Simulation summary

Formula, Space group, Case, Theory, Highest principal long-wave refractive index, Energy of the single oscillator that stands for its dispersion [eV]
scheelite-type MoBaO4, -, gap: G0W0, "r2SCAN with the gap of G₀W₀@r2SCAN, with independent particles", 1.88, 10.4
thortveitite-type Sc2Ge2O7, -, -, "r2SCAN with the gap of HSE06, with independent particles", 1.84, 10.6
LiSr2ReN4, P21/m, -, "r2SCAN+rVV10 with the gap of HSE06, with independent particles", 2.38, 6.5
cadmium beryllium telluride Cd4BeTe5, I-4, gap: G0W0, "r2SCAN+rVV10 with the gap of G₀W₀@r2SCAN, with independent particles", 2.64, 5.0